{"compound": "Mo1 Ru3", "space_group": "P63/mmc", "system": "neutral Va_Ru center, periodic cell with 24 atoms", "method": "r2SCAN", "N(E) within ~0.4 eV of E_F [states/eV per atom]": 0.956}
{"compound": "Cu5 Mg1 S6", "space_group": "Cm", "method": "PBEsol+D3(BJ)", "N(E) within ~0.4 eV of E_F [states/eV per atom]": 0.746}
{"compound": "B1 Nb1 Ru1", "space_group": "P-62m", "method": "r2SCAN", "N(E) within ~0.4 eV of E_F [states/eV per atom]": 0.547}
{"compound": "Co1 Ge1 Ti1", "space_group": "P-62m", "method": "WC", "N(E) within ~0.4 eV of E_F [states/eV per atom]": 0.800, "spin polarization around the Fermi energy [%]": 5.00, "highest spin moment of any atom [μB]": 0.262}